Formula; Symmetry; Case; Theory; Remark; Result; experiment
Y4N2Te3; C2/m; (010) surface, 8.1 Å film; AM05; doubtful: it includes the strain energy of another functional's geometry; surface energy 0.8 J/m²; -
Nb3Au2; I4/mmm; Ga incorporated on the Au sublattice (Ga_Au), 1 in every 10 substituted; vdW-DF-cx; -; density of states within about 0.4 eV of the Fermi level 0.621 states/eV per atom; -
Ti3In; Pm-3m; (111) surface, 7.1 Å thick film; PET-OMAD-S (machine-learned potential); -; surface energy 1.7 J/m²; -
MnRhPtAl; F-43m; -; WC; doubtful: it includes the strain energy of another functional's geometry; formation energy -0.6 eV per atom; -
Nb2C; P-3m1; Sr incorporated on the Nb sublattice (Sr_Nb), 1 in every 18 substituted; PBEsol; -; substitution energy 4.4 eV; -
CoCuAgAl2; Cmcm; -; SevenNet-0 (machine-learned potential); -; formation energy 0.1 eV per atom; -
Ta2AlC MAX phase; P63/mmc; -; r2SCAN; -; "lattice constant a 3.077 Å; lattice constant c 13.93 Å"; a = 3.07, c = 13.8 Å (MAX phase)
inverse perovskite Ba3PbO; Pm-3m; As incorporated on the Pb sublattice (As_Pb), 1 in every 7 substituted; HSE06; doubtful: it includes the strain energy of another functional's geometry; substitution energy -0.4 eV; -